Calculated properties

Within r2SCAN, Pb$_2$Si$_5$C (P3m1, trigonal) is found to have a density of states within about 0.2 eV of the Fermi level of 0.285 states/eV per atom.

Within r2SCAN, Y$_2$Ir$_6$B (Fm$\bar{3}$m, cubic) is found to have a density of states within about 0.2 eV of the Fermi level of 0.427 states/eV per atom.

Ta$_2$V$_3$Rh (R$\bar{3}$m, rhombohedral) was studied in BLYP, where its density of states within about 0.2 eV of the Fermi level equals 1.181 states/eV per atom.

Within r²SCAN+D3(BJ), WV$_2$S$_4$Se$_2$ (P$\bar{6}$m2, hexagonal) (in the unit cell of WTa$_2$S$_4$Se$_2$) is found to have a density of states within about 0.2 eV of the Fermi level of 0.151 states/eV per atom, a spin polarisation near the Fermi level of 46.77 % and a largest spin moment on one atom of 1.139 μB.